DFT results

At the HSE06 on r²SCAN geometries level, an O atom (bonded to 2 In, 1 Ga and 1 Zn; 3.88 Å from the defect) at interstitial H (charge +1; as a hydroxyl; nearest metals In at 2.4 Å, In at 2.6 Å, Ga at 2.9 Å, Ga at 3.0 Å and Zn at 3.2 Å) in amorphous InGaZnO4 of low density (5.24 g/cm³) (remark: such values missed their lab check; a learned potential made the glass) shows an electric quadrupole coupling constant C_Q of the O-17 nucleus of -2.15 MHz.